First-principles data

compound  symmetry  functional  result
Sr2PtGeN  P21/m  DFT (r2SCAN)  stiffness coefficient c46 -2.4 GPa
orthorhombic Cs2PtBr2Cl2  No. 25  hybrid DFT (HSE06)  calculated band gap 3.29 eV